Al3Fe2Si [Fd-3m, no. 227], antimony replacing iron, 1 out of 8
functional: MACE-MPA-0 (machine-learned potential)
energy of substitution: 3.63 eV

Co2BaS3 [Cmcm, no. 63], selenium replacing sulfur (4-fold site), 1 out of 12
functional: r2SCAN
energy of substitution: 0.40 eV

LiPbBr3 [P21/m], Cu substituting for Pb, 1 in 6
functional: PET-OMat-S (machine-learned potential)
energy of substitution: 2.24 eV

Pt7MnSr2P3 [F222, no. 22], boron replacing phosphorus (4-fold site), 1 out of 6
functional: r2SCAN+rVV10
remark: doubtful: it includes the strain energy of another functional's geometry
energy of substitution: 2.24 eV